PBEsol at r2SCAN's lattice gives the (Ti(Si)–H(i)) defect complex in beta-trisilicon tetranitride (charge -1, Cs symmetry, local vibrational mode: the highest of 8, mainly a stretch of Ti-H) an ω_harm of 1688 cm-1.

r2SCAN+rVV10 predicts that a gain peak (mostly the N-H stretch of hydrogen-bonded NH bonded to three Al) in the infrared difference spectrum (after less before, reacting groups only, field normal to the surface, 20 cm-1 line width) of the step N-H* + Hf(NEtMe)4 → N-Hf(NEtMe)3* + HNEtMe on AlN(10-10) fully covered with Al–NH2 and N–H groups (one adsorbate per top-layer Al or N) (computational cell 0.9 nm² in area) (remark: noisy force constants; the product may have lower forms) has a harmonic vibrational wavenumber ν̃ of 3197 cm-1.

r2SCAN+rVV10 gives the band of the bend of SiH bonded to two Cl and Si (the lower in wavenumber of 2 such; one mode per cell) at the reacting site after the step SiH2Cl2(g) → SiHCl2* + H* (at two bonded surface atoms (bare Si and bare Si)) on Si(110) with adsorbed H covering the rest of the surface (computational cell 1.3 nm² in area) (remark: the product may have lower forms) a harmonic vibrational wavenumber ν̃ of 755 cm-1 and a harmonic frequency with H replaced by D of 573 cm-1.

r²SCAN predicts that the (H(i)–O(i)) defect complex in zincblende GeSi (an ordered alloy, charge -1, Cs symmetry, local vibrational mode: the 3rd highest of 8, shared by the defect's O and H) has an ω_harm of 894 cm-1, a harmonic vibrational frequency (64-site supercell, single k-point) of 894 cm-1, a harmonic LVM frequency with the defect's ¹⁶O replaced by ¹⁸O of 867 cm-1 and a harmonic frequency with one ²⁸Si atom 1.60 Å from the defect's H replaced by ³⁰Si of 887 cm-1.